Simulation summary

Compound  Symmetry  System  Functional  Remark  Result
TiV$_{6}$Mn$_{2}$  C2/m, #12  (1 0 0) surface, 8.8 Å film  r2SCAN meta-GGA  -  surface energy 3.35 J/m^2
InAl8  I4/mmm  -  WC  doubtful  electronic density of states near the Fermi level (within about 0.4 eV) 0.441 states/eV per atom
Co6BSi2  P-62m  neutral Co-on-Si antisite, 27-atom cell, from the pure elements  GGA-PBEsol  -  defect formation energy 1.68 eV
Ru$_{3}$AuAl$_{4}$  Pmmm, #47  -  r²SCAN-L  -  electronic density of states near the Fermi level (within about 0.4 eV) 0.261 states/eV per atom
Ir (iridium)  -  Hf substitutional (Hf$_{Ir}$), 1 in 27  GGA-PBEsol  -  electronic density of states near the Fermi level (within about 0.4 eV) 0.891 states/eV per atom
V$_{2}$MnSi$_{6}$  C222, #21  -  OFR2  -  net magnetization 0.10 Bohr magnetons per atom
rutile-type silica  -  substitutional As on the Si site (As$_{Si}$), 1 in 8  r2SCAN meta-GGA  doubtful  substitutional energy 7.45 eV
Nb$_{2}$S$_{9}$  P$\bar{1}$, #2  -  MACE-MPA-0+D3(BJ) (machine-learned potential)  -  bulk elastic modulus 24 GPa
Mg$_{2}$Y$_{3}$Sc  P4/mmm, #123  (1 0 1) surface, 13.9 Å film  r²SCAN+SOC  doubtful: it includes the strain energy of another functional's geometry  surface energy 1.06 J/m^2
TaWCr$_{4}$  F$\bar{4}$3m, #216  neutral Ta vacancy defect (Vac$_{Ta}$), 24-atom cell, from the pure elements  HSE06 hybrid DFT  doubtful: it includes the strain energy of another functional's geometry  defect formation energy 3.99 eV
ZnSbTe$_{2}$Cl  C2/m, #12  -  HSE06 hybrid DFT  -  E$_{f}$ -0.44 eV/atom
AgSnSb  F-43m  (110) surface, 4.8 Å film  HISS  doubtful: it includes the strain energy of another functional's geometry  surface energy 0.43 J/m^2
PtCu$_{5}$  Cm, #8  neutral Cu vacancy defect (Vac$_{Cu}$) (site 4 of 5), 36-atom cell  HSE06 hybrid DFT  -  electronic density of states near the Fermi level (within about 0.4 eV) 0.272 states/eV per atom
CoPt$_{9}$Sn$_{2}$  P4/mmm, #123  substitutional Al on the Sn site (Al$_{Sn}$), 1 in 4  GGA-PBEsol  not the ground state  unit cell dimension a 3.929 Å; unit-cell parameter c 11.81 Å; mean distance between the dopant and its 12 nearest neighbours 2.771 Å; relative variation of the volume per atom -1.606 %
MgCd$_{3}$Zn$_{2}$O$_{6}$  R3, #146  substitutional Ag on the Cd site (Ag$_{Cd}$), 1 in 12  HSE06 hybrid DFT  -  unit cell dimension a 5.866 Å; unit-cell parameter c 16.86 Å; mean distance between the dopant and its 4 nearest neighbours 2.178 Å; relative variation of the volume per atom -0.466 %
TiIrSi  Pnma  -  r²SCAN+D3(BJ)  doubtful: it includes the strain energy of another functional's geometry  E$_{f}$ -1.10 eV/atom